Simulation summary

According to r2SCAN, H_i in a-InGaSnZnO (In:Ga:Sn:Zn = 2:1:1:2) (mean over O sites bonded to 1 In + 1 Ga + 1 Zn) (remark: a learned potential made the glass; not checked against measurements) has an energy relative to the average O site, charge +1 of -0.14 eV.